DFT results

## SiO<sub>2</sub>(0001) (α-quartz) with 9.7 geminal silanols/nm², post-modified with 0.7 HF/nm², recoil ejection of SiF(OH) from the surface, kick along the outward normal to the group SiF(OH) as a whole, which has 2 Si-O bonds to the surface and whose Si lies 3.17 Å below the highest atom, 1.44 nm² cell at 0 K, one trajectory after a recoil of 18.82 eV, the departing fragment being the kicked atoms with any ligands that hung on them, less any that have broken away
r²SCAN molecular dynamics results
remark: may be off, as the trajectory didn't conserve energy well
restoring force on the departing fragment at 138.2 fs: -1.15 eV/Å
restoring force on the departing fragment at 175.55 fs: 0.91 eV/Å
restoring force on the departing fragment at 218.84 fs: -3.32 eV/Å
restoring force on the departing fragment at 251.13 fs: -0.72 eV/Å
restoring force on the departing fragment at 281.71 fs: 2.07 eV/Å